{"compound": "orthorhombic GeSi5W3", "space_group": "No. 42", "system": "(0 1 0)-oriented surface, slab thickness = 6.9 Å", "method": "DFT (PBE)", "surface energy [J/m2]": 2.29}
{"compound": "NiFe", "space_group": "P-6m2", "system": "(11-20) surface, 7.5 Å film", "method": "MACE-MPA-0 (machine-learned potential)", "surface energy [J/m2]": 2.56}
{"compound": "orthorhombic chromium tantalate (CrTaO4)", "space_group": "No. 65", "system": "(0 1 0)-oriented surface, slab thickness = 9.8 Å", "method": "DFT (PBE)", "remark": "doubtful: it includes the strain energy of another functional's geometry", "surface energy [J/m2]": 0.63}
{"compound": "ZrGa2-type Al2Ti", "system": "(1 0 0)-oriented surface, slab thickness = 3.9 Å", "method": "DFT-LDA", "remark": "doubtful: it includes the strain energy of another functional's geometry", "surface energy [J/m2]": 2.03}
{"compound": "platinum (Pt)", "system": "(1 1 0)-oriented surface, slab thickness = 12.5 Å", "measured": "Pt (Fm-3m): mean surface energy = 2.28 J/m² (polycrystal)", "method": "r2SCAN meta-GGA", "surface energy [J/m2]": 2.09}
{"compound": "monoclinic CoGeIrSi", "space_group": "No. 4", "system": "(1 0 0)-oriented surface, slab thickness = 4.6 Å", "method": "r2SCAN meta-GGA", "surface energy [J/m2]": 1.31}
{"compound": "W3Mo2", "space_group": "C2/m", "system": "(110) surface, 12.6 Å film", "method": "PET-OMAD-S (machine-learned potential)", "surface energy [J/m2]": 3.45}
{"compound": "orthorhombic magnesium orthostannate (Mg2SnO4)", "space_group": "No. 55", "system": "(1 0 0)-oriented surface, slab thickness = 7.8 Å", "method": "DFT (PBE)", "surface energy [J/m2]": 1.49}
{"compound": "ScZnAlO4", "space_group": "R3m", "system": "(11-20) surface, 6.4 Å film", "method": "DFT (PBE)", "remark": "doubtful: it includes the strain energy of another functional's geometry", "surface energy [J/m2]": 1.24}
{"compound": "Mg4ZnO5", "space_group": "Immm", "system": "(010) surface, 6.3 Å film", "method": "DFT (PBEsol)", "surface energy [J/m2]": 0.96}
{"compound": "rhombohedral indium aluminum oxide (InAlO3)", "space_group": "No. 160", "system": "(11-20)-oriented surface, slab thickness = 11.4 Å", "method": "r2SCAN meta-GGA", "surface energy [J/m2]": 1.45}
{"compound": "CoNiAl2", "space_group": "P21", "system": "(100) surface, 9.2 Å film", "method": "DFT (PBE)", "surface energy [J/m2]": 1.79}